formula	space group	functional	result
Sr2Sn3O8	P63mc	DFT (r2SCAN)	B$_0$ 107 GPa
SrGe$_5$	Imma, orthorhombic	DFT (r2SCAN)	main component V$_{zz}$ of the EFG tensor at Sr -3.66 ×10²¹ V/m²; EFG asymmetry (Sr) 0.06; magnitude of C$_Q$(Sr) 27.0 MHz; highest ν$_{NQR}$(Sr) 4.49 MHz
NaLi3BaB6O12	R-3	r2SCAN shifted to the HSE06 gap	direct absorption onset at α = 1 μm⁻¹ 7.78 eV; calculated onset–gap separation (E$_{onset}$ − E$_{gap}$) 0.62 eV; direct absorption onset at α = 10 μm⁻¹ 8.33 eV; direct optical absorption coefficient α at λ = 589 nm 0.00 per μm; ideal solar cell efficiency for a 0.5 μm thick absorber with direct absorption only 0.0 %
hafnium(IV) nitride (Hf$_3$N$_4$)	R-3m, rhombohedral	DFT (r2SCAN)	mean net atomic charge of Hf from Bader analysis 2.41 e; mean net atomic charge of N from Bader analysis -1.81 e
CuScSnS3	P21/m	DFT (r2SCAN)	hole effective mass m$_h$* at 7° from [001] 0.46 m_0; hole effective mass at 7 degrees from the direction perpendicular to the bc plane 0.77 m_0; b-axis hole effective mass 1.7 m_0
Cu$_5$Ag	Cmmm, orthorhombic	DFT (r2SCAN)	formation energy per atom 0.07 eV/atom
La$_2$CuAu$_3$Ge$_4$	P-4m2, tetragonal	DFT (r2SCAN)	ε$_2$^inter(0.5 eV) 63; ε$_2$^inter(0.75 eV) 34; ε$_2$^inter(1 eV) 24; ε$_2$^inter(1.25 eV) 19; ε$_2$^inter(1.5 eV) 19; ε$_2$^inter(2 eV) 20
Sc$_2$SnS$_4$	Cmcm, orthorhombic	DFT (r2SCAN)	conduction-band effective mass along a 0.40 m_0; b-axis electron effective mass 0.72 m_0; electron effective mass along the c axis 1.9 m_0
FrTlTe$_2$	I4/mcm, tetragonal	r2SCAN+rVV10	electron DOS effective mass 0.28 m_0; effective density of states in the conduction band at 300 K 3.7e+18 per cm³; energy separation between the two lowest conduction bands 1.31 eV; hole eff. mass 0.89 m_0; effective hole mass for density of states calculations 1.5 m_0; N$_v$ at 300 K 4.5e+19 per cm³
LiAlTeSe	Cc, monoclinic	r2SCAN+rVV10	calculated minimum vertical band gap in the presence of SOC 2.74 eV
Ba$_2$YO$_3$F	P4/nmm, tetragonal	DFT (r2SCAN)	CBM effective mass 0.76 m_0
Ti6Pd5Pt	Immm	DFT (r2SCAN)	PDOS(E$_F$) of titanium 3d orbitals per eV per atom of Ti 1.11; PDOS(E$_F$) of palladium 4d orbitals per eV per atom of Pd 0.25; PDOS(E$_F$) of platinum 5d orbitals per eV per atom of Pt 0.28
YCo$_2$In$_5$	Immm, orthorhombic	DFT (r2SCAN)	mean net atomic charge of Y from Bader analysis 1.68 e; mean net atomic charge of Co from Bader analysis -0.60 e; mean net atomic charge of In from Bader analysis -0.09 e
potassium strontium vanadate (KSrVO$_4$)	P2$_1$2$_1$2$_1$, orthorhombic	r2SCAN shifted to the HSE06 gap	long-wavelength limit of the optical refractive index n$_∞$ 1.84; clamped-ion dielectric permittivity ε(∞) 3.40; n(589 nm) 1.88; double refraction at long wavelengths 0.004; Δn at 589 nm 0.006; Abbe coefficient 33
KRhIO$_6$	P312, trigonal	DFT (r2SCAN)	CBM effective mass 6.40 m_0
NiCr$_2$TiO$_6$	R3, rhombohedral	r2SCAN+U	electron DOS effective mass 13 m_0; effective density of states in the conduction band at 300 K 1.2e+21 per cm³; E(next same-spin CB) − E(lowest CB) 0.00 eV; absolute energy difference between the majority- and minority-spin conduction band edges 0.01 eV; hole eff. mass 7.0 m_0; effective hole mass for density of states calculations 14 m_0